| Crystal | Case | Theory | Remark | Segregation energy from a substitutional site in bulk IrAl (negative if bound) [eV] |
|---|---|---|---|---|
| Ir-substituting S at the [001] symmetric tilt Σ5 (310) grain boundary in CsCl-type IrAl | on the most open Ir site of the GB, 1 solute/0.85 nm² | r2SCAN meta-GGA | not checked against measurements; the solute relaxes over 1 Å off that site | -1.89 |
| Ti substituting for Al at the coincidence interface of IrAl(110) with O-terminated α-quartz SiO2(0001) | substituting for Al 0.8 Å from the interface plane, one solute atom per 1.27 nm², matched at 10:6 surface cells, rotated by 0°, SiO2 strained by 1.4% and -0.6% | r2SCAN meta-GGA | not checked against measurements; an idealized interface, with no sites tried inside the SiO2; the partner has distorted; the host has moments that may be an artifact | -0.76 |
| S substituting for Ir at the coincidence interface of IrAl(110) with Ta-terminated WC-type TaN(0001) | substituting on the most compressed Ir site, one solute atom per 1.14 nm², matched at 9:16 surface cells, rotated by 5.9°, TaN strained by -0.4% and -4.2% | r2SCAN meta-GGA | not checked against measurements; an idealized interface, with no sites tried inside the TaN | 0.35 |